{"compound": "ReTe2", "space_group": "No. 205", "method": "DFT (PBEsol)", "remark": "doubtful: it includes the strain energy of another functional's geometry", "total energy per atom referenced to the 2H (trigonal prismatic) polymorph [meV atom⁻¹]": 18.85}
{"compound": "1T-TaS2", "method": "LDA (VWN)", "remark": "doubtful: it includes the strain energy of another functional's geometry", "total energy per atom referenced to the 2H (trigonal prismatic) polymorph [meV atom⁻¹]": 21.89}